Simulation summary

| Compound | System | Theory | Remark | Result |
|---|---|---|---|---|
| surface reaction CH3NH_ads → CH2NH_ads + H_ads on single-crystal Co(0001) | - | rev-vdW-DF2 | not checked against measurements | ΔE of reaction with adsorbates at infinite separation -0.15 eV |
| Cl-covered Ta(110) (4.9 Cl atoms per nm² on the terrace) | etch step *TaCl4 + *Cl → TaCl5(g) (the Ta is an adatom, and takes Cl from the terrace), 1.23 nm² cell | RPBE//r2SCAN+rVV10 | not checked against measurements; its electronic state is in doubt | ΔEr to the lowest-energy adsorbed product found 0.90 eV; negative of the adsorption energy of the gaseous product in its most stable adsorbed form found 1.36 eV |
| reaction CH3C(CH2)CH2* + O* → tmm* + OH* on Mo(111) | tmm: trimethylenemethane | optB88-vdW//rev-vdW-DF2 | not checked against measurements | ΔE of reaction with adsorbates at infinite separation 0.17 eV |
| W(110), with half a layer of O in threefold hollows (2×1) | reaction SiMe3(NMe2) → C5H14NSi* + H* (by C-H scission, on the surface's metal atoms; SiMe3(NMe2) = (dimethylamino)trimethylsilane), 1.13 nm² cell | RPBE//r2SCAN+rVV10 | not checked against measurements | reaction energy to the adsorbed products relative to the separated reactants (annealed surface) 0.76 eV |
| amorphous La2Si2O7 | reaction Si-O + H2O → Si-OH + H-O of one molecule with one Si-O bond, mean over 3 typical bonds | PBE0-D3(BJ) on r2SCAN+rVV10 geometries | the same calculation in r2SCAN+rVV10 missed its lab check on reaction energies; a learned potential made the glass; the search is unsure in glasses with a metal; at some sites the attacked bond doesn't fully break | reaction energy relative to the gas-phase molecule and the pristine glass (negative = exothermic) 0.39 eV |
| iPr-amd* + HCOOH* → HiPr-amd* + HCOO* on the Cu(111) surface | HiPr-amd: N,N'-diisopropylacetamidine, iPr-amd: N,N'-diisopropylacetamidinate | r2SCAN+rVV10//rev-vdW-DF2 | not checked against measurements | ΔE of reaction with adsorbates at infinite separation -0.57 eV |
| the reaction Al(C2H5)3Br* + TaBr4* → Al(C2H5)2Br* + Ta(C2H5)Br4* on Al-terminated Al3Ta(110) | - | RPBE//rev-vdW-DF2 | this method puts whole depositions too far uphill | ΔE of reaction with adsorbates at infinite separation 0.70 eV |
| reaction Ti(NH)I4* + H* → Ti(NH)I3* + HI* on the N/Ti-terminated TiN(100) surface | - | rev-vdW-DF2 | this method puts whole depositions too far uphill | ΔE of reaction with adsorbates at infinite separation 0.13 eV |
| clean (001) surface of C54-type TiSi2 | reaction [C4H7O]* + Ru(tmm)(CO)3 → [C4H7O]Ru(tmm)(CO)2* + CO (Ru(tmm)(CO)3 = tricarbonyl(trimethylenemethane)ruthenium) at a full inhibitor layer of butanal (bound by butanal → C4H7O* + H*; 3.8 per nm²), less one molecule per cell,, 1.57 nm² cell | rev-vdW-DF2//r2SCAN+rVV10 | not checked against measurements; the slab has a lower form | overall energy change of reaction from isolated reactants to isolated products 1.40 eV |
| Cu2O(100) with 5.6 bridging OH/nm² (model of native copper oxide) | reaction OH* + H2 → H* + H2O, 1.43 nm² cell | rev-vdW-DF2//r2SCAN+rVV10 | not checked against measurements | overall energy change of reaction from isolated reactants to isolated products 0.08 eV |
| bare Ru(0001) | reaction Ru(C6H6)(chd) → C12H13Ru* + H* (by C-H scission; Ru(C6H6)(chd) = (benzene)(1,3-cyclohexadiene)ruthenium) at a full inhibitor layer of butanethiol (bound by BuSH → C4H9S* + ½ H2; 5.7 per nm²), less one molecule per cell,, 1.57 nm² cell | r2SCAN+rVV10 | not checked against measurements | ΔE_rxn (separated reactants → adsorbed products) 0.01 eV |
| cyclo[CCCH2CHCHCHCHCH2]* → cyclo[CCCH2CHCHCHCHCH]* + H* on Al/Ir-terminated IrAl(110) | - | rev-vdW-DF2 | not checked against measurements | ΔE of reaction with adsorbates at infinite separation 0.22 eV |